Crystal & Symmetry & System & Method & Remark & Result \\
\hline
gaseous GaS & - & name: gallium monosulfide & PBE0-D3(BJ)//ωB97X-D3(BJ) & not checked against measurements & VIE 9.30 eV; adiabatic ionization energy 8.94 eV; vertical EA 2.61 eV; first VDE of the corresponding monoanion 2.66 eV \\
SiO2(101) (α-cristobalite, single SiOH: 4.9 nm⁻²) & - & Si atom (in SiH2; bonded to 2 H, and to O of the surface) of the adsorbed product of the step O-SiH2(NEt2)* + H → O-SiH2* + HNEt2 (earlier: SiH2(NEt2)2 binds at O-H and loses NEt2 as HNEt2), coverage 0.61 per nm² & r2SCAN+rVV10 & the product may have lower forms & min. Si-H bond distance 1.48 Å; largest bond length d(Si–H) 1.49 Å; silicon–oxygen bond distance to the surface 1.63 Å; height h above the top non-H atom of the adsorbate-free slab 1.4 Å \\
m-hafnium oxide & - & Mg dopant on a Hf site (Mg(Hf)), charge -1, spin 1/2, about C1 symmetry, nucleus: O with 2 Hf at 1.98 to 2.06 Å and 1 Mg at 2.02 Å, 2.78 Å from the atom with the most spin & PBEsol on HSE06 geometries & this charge is never the stable one & a_iso(¹⁷O) -5.18 MHz; anisotropic part b of the ¹⁷O hyperfine interaction (A∥ = a_iso + 2b) -8.63 MHz; CQ(¹⁷O) 1.13 MHz; spin density integrated over the atom's Voronoi cell 0.055 electrons \\
InGaZnO4 in the amorphous state & - & Ga atom (bonded to 4 O and 1 H; to 4 O without the defect; 1.74 Å from the defect) at an O vacancy holding one H (charge -1; as H on metal; the missing O was bonded to 2 Ga and 1 Zn; nearest metals Ga at 1.9 Å, Zn at 2.1 Å, Ga at 2.7 Å, Ga at 3.1 Å and Zn at 3.4 Å) & DFT (r2SCAN) & such values missed their lab check; a learned potential made the glass; it may ionize in a larger cell; metals trap two of the electrons, and in HSE06 such forms are almost never as stable as charge +1 & C_Q(⁷¹Ga) 16.8 MHz; asymmetry ηQ of the quadrupole coupling tensor 0.60 \\
reaction VOBr3(g) → VBr3(g) + O(g) & - & - & CCSD(T)//ωB97X-D3(BJ) & not checked against measurements; some of this molecule's thresholds have a large triples correction & 0 K bond dissociation energy 6.11 eV \\
reaction Ru(chd)(CO)3* → Ru(chd)(CO)2* + CO* on Ru(0001) & - & chd: 1,3-cyclohexadiene & rev-vdW-DF2 & this method puts whole depositions too far uphill & ΔE_rxn (species adsorbed separately) -0.52 eV \\
AlH3(ads) on Ni(111) & - & - & RPBE//rev-vdW-DF2 & the same calculation in rev-vdW-DF2 missed its lab check on binding energies & harmonic Gibbs free energy of adsorption at 10 Pa and 200 °C -0.51 eV; harmonic Gibbs free energy of adsorption at 10 Pa and 300 °C -0.27 eV; harmonic Gibbs free energy of adsorption at 10 Pa and 400 °C -0.03 eV \\
dissociative electron capture by Ru(CO)(PF3) in the gas phase giving Ru(CO) + PF3⁻ & - & - & CCSD(T)//ωB97X-D3(BJ) & not checked against measurements; some of this molecule's thresholds have a large triples correction; a ground state's spin is unsure & minimum energy thermochemically required for the reaction at 0 K 2.34 eV \\
gaseous CF2CFO & - & - & ωB97M-V//ωB97X-D3(BJ) & not checked against measurements & adiabatic ionization energy 9.52 eV \\
hexagonal ZnO (P63mc) in which Ge substitutes for 1.39% of the Zn (dopant concentration 5.9×10²⁰ cm⁻³) & - & periodic array of neutral dopants, at the undoped r2SCAN lattice, no spin-orbit coupling & DFT (r2SCAN) & not checked against measurements & EF − EC (rigid-band approximation, undoped host at the same electron concentration) 1.216 eV; Fermi-level DOS of the undoped crystal in the rigid-band approximation (RBA) at the same electron density n 2e+21 per eV per cm³ \\
F on O's site in amorphous In-Ga-Zn oxide (In:Ga:Zn = 2:1:3) & - & at an O site originally bonded to In at 2.15 Å, In at 2.18 Å, In at 2.22 Å, In at 2.28 Å & DFT (r2SCAN) & a learned potential made the glass; not checked against measurements; one site in one model; in a larger cell the conduction band may take its electrons; includes a lasting rearrangement of the glass & transition level (+/-) below Ec -1.33 eV \\
Ge-centred dangling bond with Si₂Ge back-bonds near the SiO2/Si0.75Ge0.25(001) interface with Si0.75Ge0.25 at its own relaxed lattice constant & - & 0.9 Å into the Si0.75Ge0.25 from interface 1, total charge 0, reaction: Ge• + H2 → Ge-H + H & r2SCAN+rVV10 & one path at one site in one model; the released atom ends up bonded, not free; an end point may not be fully relaxed; the same calculation in HSE06 missed its lab check & energy of the reaction-path starting point relative to the neutral dangling bond and H2 at infinite separation -0.10 eV; TS energy referenced to the separated reactants, neutral dangling bond and gas-phase H2 1.17 eV; final-state energy relative to the isolated neutral dangling bond and gas-phase H2 0.66 eV; ΔE_rxn (separated reactants → separated products) 1.33 eV \\
β-silicon nitride & - & Ti dopant on a Si site neighboring a P dopant on a Si site (Ti(Si)–P(Si)), charge 0, C1 symmetry & DFT (r2SCAN) & - & minimum P-N bond distance at the defect site 1.583 Å; net integrated spin magnetization 1 μ_B \\
reaction IrF6(g) + 3/2 N2H4(g) → Ir(s) + 3/2 N2(g) + 6 HF(g), per Ir atom deposited & - & - & r2SCAN+rVV10//rev-vdW-DF2 & this method missed its lab check, putting depositions too far uphill & reaction energy without zero-point or thermal corrections -5.99 eV; reaction free energy at 200 °C with each gas at 1 bar -9.70 eV; reaction free energy at 300 °C with each gas at 1 bar -10.40 eV; reaction free energy at 400 °C with each gas at 1 bar -11.10 eV \\
(0001) surface of fluorinated α-Al2O3, 15.3 F atoms/nm² & - & ligand transfer F* + HCl → Cl* + HF, which hands Cl to a top Al atom (originally bonded to 3 O and 3 F), 1.37 nm² cell & transition-state theory on HSE06-D3(BJ)//r2SCAN+rVV10 & r2SCAN+rVV10 missed its lab check on barriers; a lower path may exist & log10 of the gas-surface reaction rate per open site in s⁻¹ at 1 Torr and 150 °C, gas phase as the initial state -35.4; log10 of the gas-surface reaction rate per open site in s⁻¹ at 1 Torr and 250 °C, gas phase as the initial state -28.1; log10 of the gas-surface reaction rate per open site in s⁻¹ at 1 Torr and 350 °C, gas phase as the initial state -23.2; log10 k_ads→TS (s⁻¹) at 150 °C, adsorbed state as reactant -28.5; log10 k_ads→TS (s⁻¹) at 250 °C, adsorbed state as reactant -20.9 \\
intermediate in the aqueous cleavage of the Si-O bond of Si(OH)3-OGe(OH)3 (a cluster model of SiGe's oxide) by F⁻ & - & 3 further explicit waters, etchant at 1 mol/L, associative path; at this point: adduct & ωB97M-V/SMD//B3LYP-D4 & - & Wiberg bond index of the Si–O bond to the leaving group 0.52; IAO-derived charge of the silicon center 1.90 e; net atomic charge of the leaving O from IAO population analysis -0.97 e; Wiberg bond index of the newly formed Si–F bond 0.48 \\
a free-standing (110) film of 6 cation layers cut from tetragonal (P42/nmc) Hf0.5Zr0.5O2 & - & indexed on a 3.6 × 3.6 × 5.2 Å cell, Hf and Zr in alternate planes, with 1 NH3 taken up on each face per 26 Å² cell & r2SCAN+rVV10 & not checked against measurements; it may have no barrier to the lower form; only metastable & relative change in interlayer spacing from the bulk value for cation layers 1 and 2 (layer 1 at the surface, mean of the two faces) 1.5 %; relative change in interlayer spacing from the bulk value for cation layers 2 and 3 (layer 1 at the surface, mean of the two faces) -1.1 %; relative change in interlayer spacing from the bulk value for cation layers 3 and 4 (layer 1 at the surface, mean of the two faces) 2.5 % \\
bare RuAl(110) & - & C atom (bonded to 3 H and O; C-O 1.40 Å) of intact adsorbed Ti(OMe)4, coverage 1.00 per nm² & r2SCAN ΔSCF on r2SCAN+rVV10 geometries & not checked against measurements & core-level C 1s binding-energy shift (relative to C bonded to 3 H and O in gaseous Ti(OMe)4, after adding the adsorbate-free surface's work function) -1.34 eV; initial-state part of the C 1s shift (relative to C bonded to 3 H and O in gaseous Ti(OMe)4, after adding the adsorbate-free surface's work function) 1.32 eV; final-state (screening) part of the C 1s shift (relative to C bonded to 3 H and O in gaseous Ti(OMe)4, after adding the adsorbate-free surface's work function) -2.66 eV \\
Au5 cluster adsorbed on the bare theta-TaN(0001) surface with Ta termination & - & lowest heaped or upright form & DFT-PBEsol & - & shortest Au-Au internuclear distance in the cluster 2.72 Å; distance to the nearest surface Ta atom 2.68 Å; Σq_Bader over the cluster atoms -2.56 e; cluster-projected net spin moment, Hirshfeld scheme 0.0 μ_B; cluster adhesion energy referenced to the unrelaxed gas-phase cluster in its supported shape (positive means bound) 14.08 eV \\
2×1 reconstruction of Si(100) with one OH and one H coadsorbed on each dimer and OH at the same end of every dimer in a row & - & reaction Mo(CO)6 → Mo(CO)5* + CO, 1.18 nm² cell & ωB97M-V//r2SCAN+rVV10 & r2SCAN+rVV10 missed its lab check on barriers & barrier height measured from the adsorbed state 1.42 eV; apparent activation energy relative to the separated reactants 0.84 eV \\
the reaction Mo(CH2CHCHCH2)* → Mo(CH2CHCHCH)* + H* on Mo(110) & - & - & optB88-vdW//rev-vdW-DF2 & this method puts whole depositions too far uphill & ΔE_rxn (species adsorbed separately) -0.29 eV \\
hexagonal cobalt (Co) & P63/mmc & N atoms randomly occupying interstitial sites, 3.1 per 100 lattice sites, begun with parallel moments & r2SCAN on PBEsol geometries & this functional tends to overestimate metals' moments & site-averaged absolute magnetic moment 1.70 μ_B; highest absolute value of the atom-resolved magnetic moments mi 1.91 μ_B \\
Σ5 (210)[001] symmetric tilt grain boundary in fcc Cu & - & pulled along its normal at 0 K with the lateral lattice held, 30-site bicrystal 3.6 Å across at its narrowest with boundaries 12 Å apart, 520 eV cutoff & DFT (r2SCAN) & - & mean lateral stress (at the highest normal stress, tension positive) 13.4 GPa; shear stress on the boundary plane (at the highest normal stress) 0.0 GPa \\
trigonal yttrium oxyfluoride & - & In dopant on an Y site (In(Y)) & hybrid DFT (HSE06) & this charge state isn't settled & nearest-neighbor In-O distance (charge state +3) 2.10 Å; In displacement from the ideal lattice site, charge state +3 0.49 Å; nearest-neighbor In-O distance (charge state +2) 2.08 Å; In displacement from the ideal lattice site, charge state +2 0.41 Å; nearest-neighbor In-O distance (charge state 0) 2.12 Å; In displacement from the ideal lattice site, charge state 0 0.10 Å \\